Computed values

At the r²SCAN+rVV10 level, cubic Hg3BeTe4 [No. 215] shows a mass per unit volume of 7.44 g/cm3, a formation energy with respect to competing phases of 28 meV per atom and a cohesive energy Ec of 2.21 eV/atom. At the r²SCAN+rVV10 level, NaCl-type RaSe shows a mass per unit volume of 6.43 g/cm3, a formation energy with respect to competing phases of -322 meV per atom and a cohesive energy Ec of 4.44 eV/atom. In experiments on it, the density is 6.43 g/cm³. At the r²SCAN level, triclinic Ba3Ge2B6O16 [No. 2] shows a mass per unit volume of 4.54 g/cm3, a formation energy with respect to competing phases of -14 meV per atom and a cohesive energy Ec of 6.26 eV/atom. According to r²SCAN, monoclinic ordered ZnSiAs0.5P1.5 [No. 5] has a mass per unit volume of 3.77 g/cm3, a formation energy with respect to competing phases of 4 meV per atom and a cohesive energy Ec of 3.53 eV/atom. At the r²SCAN level, orthorhombic Ca5Ga2As6 [No. 55] shows a mass per unit volume of 4.22 g/cm3, a formation energy with respect to competing phases of -16 meV per atom and a cohesive energy Ec of 3.69 eV/atom. Experimentally, Ca5Ga2As6 (Pbam) has a density of 4.218 g/cm³ (orthorhombic, X-ray density). According to r²SCAN, tetragonal Cu13Al3 [No. 123] has a mass per unit volume of 7.90 g/cm3, a formation energy with respect to competing phases of 11 meV per atom, a cohesive energy Ec of 3.98 eV/atom and a density of states at the Fermi level of 0.28 per eV per atom. According to r²SCAN, Ti3Ni4Al2 [I4/mmm] has a mass per unit volume of 6.11 g/cm3, a formation energy with respect to competing phases of 101 meV per atom, a cohesive energy Ec of 4.90 eV/atom and a density of states at the Fermi level of 0.72 per eV per atom. According to r²SCAN+rVV10, BaCdF4 [Cmc21] has a mass per unit volume of 5.45 g/cm3, a formation energy with respect to competing phases of 40 meV per atom and a cohesive energy Ec of 4.52 eV/atom.